{"compound": "(100)-oriented Ba₂InO₃F surface", "space_group": "#129", "system": "8.3 Å slab", "method": "optPBE-vdW", "ionization energy [eV]": 4.5}
{"compound": "Pb₃O₄ (trilead tetraoxide)", "space_group": "#55", "system": "Br incorporated on the Pb sublattice (Br_{Pb}) (site 2 of 2), substitution level 1/12", "method": "r2SCAN", "cell parameter a [angstrom]": 6.625, "b lattice parameter [angstrom]": 10.20, "lattice constant c [angstrom]": 3.460, "average of the 6 shortest interatomic distances from the doping site [angstrom]": 2.975, "change in average atomic volume [%]": -2.011}
{"compound": "LaPd₄P₂", "space_group": "#136", "system": "neutral N at an interstitial site (Nᵢ), cell size N_atoms = 28", "method": "r²SCAN+D3(BJ)", "density of states within about 0.4 eV of the Fermi energy [states/eV per atom]": 0.508}
{"compound": "(10-10)-oriented Hf₃Pd₂In₃ surface", "space_group": "#189", "system": "12.9 Å slab", "method": "r2SCAN", "specific surface energy [J/m2]": 1.7}
{"compound": "Cs₂ZnF₅", "space_group": "#123", "method": "LDA", "mean atomic volume [Å³ per atom]": 19}
{"compound": "InAl₅As₃Sb₃", "space_group": "#156", "system": "neutral missing As atom (v_{As}) (next to 4 Al), cell size N_atoms = 36", "method": "r2SCAN", "average outward displacement of the defect's nearest neighbors [angstrom]": -0.219, "max. displacement of host atoms [angstrom]": 0.735}
{"compound": "(110)-oriented SnSiGe₂ surface", "space_group": "#44", "system": "7.8 Å slab, dangling bonds saturated with H", "method": "r2SCAN", "CBM depth below vacuum [eV]": 3.2}
{"compound": "In₅GaSb₆", "space_group": "#8", "system": "Te incorporated on the Sb sublattice (Te_{Sb}) (site 4 of 6), substitution level 1/18", "method": "r2SCAN", "cell parameter a [angstrom]": 15.21, "b lattice parameter [angstrom]": 4.623, "lattice constant c [angstrom]": 13.02, "average of the 4 shortest interatomic distances from the doping site [angstrom]": 2.943, "change in average atomic volume [%]": 0.898}
{"compound": "alpha-divanadium pentoxide", "system": "H incorporated on the O sublattice (H_{O}) (1-fold site), 5% H-doped", "method": "HSE06", "theoretical HOMO-LUMO energy gap ΔEHL [eV]": 2.021, "total spin moment per cell [μ_B]": 1, "largest single-site spin moment (m_max) [μ_B]": 0.985}
{"compound": "Sn₄TeSe₃", "space_group": "#221", "method": "SevenNet-l3i5 (machine-learned potential)", "mean atomic volume [Å³ per atom]": 29}
{"compound": "CaAu₂GaAl", "space_group": "#119", "method": "r2SCAN", "density of states within about 0.2 eV of the Fermi energy [states/eV per atom]": 0.443}
{"compound": "Ta₇NbN₈", "space_group": "#5", "system": "C incorporated on the N sublattice (C_{N}) (site 4 of 4), substitution level 1/24", "method": "MACE-MPA-0 (machine-learned potential)", "energy of substitution [eV]": 1.9}